Calculated properties

With r2SCAN+rVV10, we obtain for SrPbMnO₄ in #12 a mass per unit volume of 7.58 g/cm^3, a decomposition energy ΔEd (compound minus competing phases) of 80 meV/atom and a cohesive energy of the solid of 5.06 eV atom⁻¹.
With r2SCAN+U, we obtain for Cs₈Mn₃F₁₆ in #123 a heat of formation of -2.94 eV atom⁻¹.
With optB86b-vdW, we obtain for Na₂AgBr₃ in #164 a mass per unit volume of 4.29 g/cm^3 and a decomposition energy ΔEd (compound minus competing phases) of 6 meV/atom.
With r2SCAN+rVV10, we obtain for RuCl₂F₂ in #14 a heat of formation of -1.36 eV atom⁻¹.